Calculated properties

We ran r²SCAN on an In atom (with a share of the trapped electrons; neighbours O at 2.22, 2.24 and 2.36 Å; nearest metal Ga at 3.05 Å; 2.69 Å from the defect) at interstitial H (charge -1; as a hydroxyl; nearest metals Zn at 2.5 Å, In at 2.5 Å, In at 2.7 Å, Zn at 2.7 Å and Zn at 2.8 Å) in a-InGaZnO4 (cooling rate 270 K/ps) (remark: such values missed their lab check, which had only other elements; a learned potential made the glass; the structure isn't a minimum in HSE06; it may ionize in a larger cell; metals trap two of the electrons, and in HSE06 such forms are almost never as stable as charge +1; includes a lasting rearrangement of the glass) and found that its ¹¹⁵In quadrupolar coupling constant C_Q is -271 MHz and its EFG asymmetry parameter η is 0.42.